{"formula": "the reaction TiF4* → TiF3* + F* on Si-terminated C54-TiSi2(111)", "xc": "r2SCAN+rVV10//rev-vdW-DF2", "remark": "this method puts whole depositions too far uphill", "ΔE_rxn (species adsorbed separately) [eV]": -0.20}